| Crystal | Symmetry | Functional | V/N [Å³ per atom] |
|---|---|---|---|
| FeCoPdCu | Pmmm | GGA-PBEsol | 12.1 |